Computed values

Formula, Symmetry, System, Functional, Result
Fr2RbH3, "I4/mmm, No. 139", ε_biax = -1% in the (100) plane, r²SCAN, lowest optical-branch frequency at the BZ center (negative for an imaginary mode) 22.82 1/cm; mean clamped-ion dielectric constant 3.054; direction-averaged n(0) 1.748
BeZn3S4, "P-4m2, No. 115", -, r2SCAN+D4, lowest optical-branch frequency at the BZ center (negative for an imaginary mode) 82.72 1/cm; mean clamped-ion dielectric constant 5.327; direction-averaged n(0) 2.308; extraordinary minus ordinary refractive index 0.018